Simulation summary

Ni_5 on β-Si₃N₄(101̄0) (4.5 NH₂ nm⁻² and 4.5 NH nm⁻²), lowest-energy geometry found, no chemical reaction with the support; DFT-PBEsol (remark: the same calculation in r2SCAN+rVV10 missed its lab check; an atom lies within the surface; rests on an intact structure that is metastable against reacting with the surface; the program warned about an electronic state); energy per atom relative to the bulk metal: 1.87 eV; binding energy per atom against free atoms (positive if bound): 3.59 eV; energy to split into adsorbed clusters of 3 and 2 atoms: 2.38 eV
cluster of 2 Nb atoms on adsorbate-free Si(100) in the p(2×2) buckled-dimer reconstruction, lowest-energy geometry found, no chemical reaction with the support; r²SCAN+rVV10 (remark: this method missed its lab check; may include a change of the surface itself; rests on an intact structure that is metastable against reacting with the surface); energy per atom relative to the bulk metal: 0.98 eV; binding energy per atom against free atoms (positive if bound): 5.78 eV
clean m-HfO₂(1̄11) surface with an adsorbed Ti_3 cluster, lowest-energy geometry found, no chemical reaction with the support; DFT-PBEsol (remark: the same calculation in r2SCAN+rVV10 missed its lab check); energy per atom relative to the bulk metal: 1.49 eV; binding energy per atom against free atoms (positive if bound): 4.34 eV